DFT results

crystal & space group & case & functional & remark & result \\
\hline
Ca2AuAs & #225 & - & DFT (PBEsol) & without LO-TO splitting & highest optical phonon frequency at Γ 195 cm-1 \\
rock-salt HfN & Fm-3m & - & DFT (r2SCAN) & without LO-TO splitting & highest optical phonon frequency at Γ 500 cm-1 \\
AgNbS3 & #161 & +3.6% strain applied along the [1-100] axis & LAK & - & calculated lowest direct band-gap energy E_dir 0.633 eV \\
WAsBr & #156 & - & PBE+D3(BJ) & - & ρ 9.646 g/cm3; average distance from each atom to its closest neighbor 2.595 Å; unit-cell parameter a 3.195 Å; c-axis length 26.39 Å \\
KScSn2O6 & #38 & - & MACE-MPA-0 (machine-learned potential) & - & volume per atom 13.9 Å^3/atom \\
tantalum monoarsenide & #109 & - & DFT (PBEsol) & - & volume per atom 17.1 Å^3/atom \\
TaNbW2S8 & #1 & under biaxial strain of -2% in the (100) plane & PBE+D3(BJ) & doubtful: it relaxed to a cell whose proportions differ from the given one's by over 8% & volume per atom 17.5 Å^3/atom \\
ZnCdBi4O12 & #6 & under biaxial strain of +1.6% in the (100) plane & DFT (PBE) & - & strain energy 2.970 meV atom⁻¹; average in-plane stress (tensile positive) 2.273 GPa \\